Crystal, Symmetry, Case, Functional, Result
As3BIn4Sb2, #8, -1% (001) biaxial strain, SG4, total energy per atom referenced to zero strain 1.698 meV/atom; mean in-plane normal stress in the tension-positive convention -0.985 GPa
Au2Nb3, #139, +1% (001) biaxial strain, HSE06, DOS near E_F (about ±0.2 eV) 0.489 states/eV per atom
BiO6PtTl, #149, -, r2SCAN, ρ 9.813 g/cm^3; mean nearest-neighbour distance 2.050 Å; cell parameter a 5.433 Å; c-axis lattice parameter 4.663 Å; mean Bi-site bond distance (CN = 6) 2.133 Å
PbZnSe2, Pmmn, -, LDA (VWN), calculated band gap 0.00 eV